| Compound | Symmetry | Case | Functional | Specific surface energy [J/m^2] |
|---|---|---|---|---|
| Cd5 I4 P2 | P31m, trigonal | (20-21) surface | r2SCAN+rVV10 | 0.36 |